First-principles data

Zr2Hf (Cmcm, #63) by DFT-r2SCAN -> bulk modulus K 100 GPa
Ti5Nb2Mo5 (C2/m) by DFT-r2SCAN -> bulk modulus K 181 GPa
antiperovskite RhMn3N (Pm-3m, #221) by DFT-r2SCAN -> bulk modulus K 158 GPa
Ni3Gd2Si (R-3m, #166) by r2SCAN+rVV10 -> bulk modulus K 129 GPa
TaMnIr2 (Fm-3m) by DFT-r2SCAN -> bulk modulus K 245 GPa
CsLi2BS3 (Pnma) by r2SCAN+rVV10 -> bulk modulus K 26 GPa
Ga4CdAs4Se (R3m, #160) by r2SCAN+rVV10 -> bulk modulus K 70 GPa
SnSCNF (Pnma, #62) by r2SCAN+rVV10 -> bulk modulus K 18 GPa